First-principles data

orthorhombic intermetallic RhPt5 in Cmmm, #65 by DFT-r2SCAN -> average spin moment per Rh atom including induced moments 1.1 Bohr magnetons
orthorhombic GdO3V by r2SCAN+U -> average spin moment per Gd atom including induced moments 7 Bohr magnetons, average spin moment per V atom including induced moments 2 Bohr magnetons
monoclinic strontium platinum scandium oxide (Sr2PtScO6) in C2/m, #12 by DFT-r2SCAN -> average spin moment per Pt atom including induced moments 0.96 Bohr magnetons
Mg6CrVO8 in P4/mmm by DFT-r2SCAN -> average spin moment per Cr atom including induced moments 3.86 Bohr magnetons, average spin moment per V atom including induced moments 2.87 Bohr magnetons
trigonal nickel titanium sulfide (NiTi3S6) in P-31c, #163 by DFT-r2SCAN -> average spin moment per Ni atom including induced moments 0.73 Bohr magnetons
KMnInF6 in P-31c by r2SCAN+U -> average spin moment per Mn atom including induced moments 5 Bohr magnetons
triclinic magnesium manganese iron oxide (MgMn5FeO12) in P1, #1 by r2SCAN+U+rVV10 -> average spin moment per Fe atom including induced moments 5 Bohr magnetons
KMnCr2O8 in P-1 by r2SCAN+U -> average spin moment per Mn atom including induced moments 4 Bohr magnetons
hexagonal intermetallic Sc6RuSn2 in P-62m, #189 by DFT-r2SCAN -> average spin moment per Ru atom including induced moments 0.08 Bohr magnetons
Li3SrMnN3 in R-3 by DFT-r2SCAN -> average spin moment per Mn atom including induced moments 2.24 Bohr magnetons
trigonal francium iron chromium oxide (FrFeCr2O8) in P-3, #147 by r2SCAN+U -> average spin moment per Fe atom including induced moments 5 Bohr magnetons
Mg2HfVO6 in P1 by r2SCAN+U -> average spin moment per V atom including induced moments 1 Bohr magnetons
Sr4NiFe3O12 in Im-3m by DFT-r2SCAN -> average spin moment per Fe atom including induced moments 3.99 Bohr magnetons
monoclinic sodium nickel manganese oxide (Na2NiMn2O6) in C2/m, #12 by r2SCAN+U -> average spin moment per Ni atom including induced moments 2 Bohr magnetons, average spin moment per Mn atom including induced moments 3 Bohr magnetons
trigonal AcIMnO6 in P312, #149 by DFT-r2SCAN -> average spin moment per Mn atom including induced moments 5 Bohr magnetons
PbEuBr4 in R-3m by r2SCAN+U -> average spin moment per Eu atom including induced moments 6.97 Bohr magnetons